Simulation summary

## orthorhombic LuAlO$_3$ (Imma), silicon-for-aluminum substitution, 1 in 8
BEEF-vdW results
remark: doubtful: it includes the strain energy of another functional's geometry
substitution energy: 4.27 eV

## orthorhombic Sr$_4$Cu$_3$Ga (Pmm2), platinum-for-copper substitution (site 2 of 3), 1 in 12
DFT-HSE06 results
remark: doubtful: it includes the strain energy of another functional's geometry
substitution energy: -1.99 eV

## Ba2ZnO3 (C2/c), Pt substituting for Zn, 1 in 4
r2SCAN+rVV10 results
substitution energy: 3.47 eV

## Pt3Al (Pm-3m), Rh substituting for Al, 1 in 8
DFT-r2SCAN results
substitution energy: 3.53 eV

## cubic NbFe$_4$Rh (F$\bar{4}$3m), molybdenum-for-niobium substitution, 1 in 4
DFT-PBEsol results
remark: doubtful
substitution energy: 0.57 eV

## orthorhombic CaSn$_2$O$_4$ (Imma), antimony-for-tin substitution (6-fold site), 1 in 8
DFT-r2SCAN results
remark: doubtful
substitution energy: 2.11 eV

## orthorhombic Hg$_2$Zn$_5$Se$_7$ (Imm2), aluminum-for-mercury substitution, 1 in 4
r2SCAN+D3(BJ) results
remark: doubtful: it includes the strain energy of another functional's geometry
substitution energy: -0.37 eV

## TiFeIrGa (F-43m), Ru substituting for Ir, 1 in 8
DFT-PBEsol results
substitution energy: 0.38 eV

## monoclinic Sn$_2$Si$_5$ (C2/m), phosphorus-for-silicon substitution (site 2 of 5), 1 in 30
DFT-HSE06 results
substitution energy: 0.56 eV

## rhombohedral LiLuC$_2$O$_6$ (R$\bar{3}$), indium-for-lutetium substitution, 1 in 4
r2SCAN+rVV10 results
substitution energy: 5.20 eV

## monoclinic La$_2$W$_3$O$_{12}$ (C2/c), chromium-for-tungsten substitution (4-fold site), 1 in 6
r2SCAN+rVV10 results
substitution energy: 2.00 eV

## tetragonal Zr$_2$TiNbN$_4$ (P4mm), carbon-for-nitrogen substitution (next to 4 Nb, 1 Ti and 1 Zr), 1 in 16
DFT-PBEsol results
remark: doubtful
substitution energy: 1.14 eV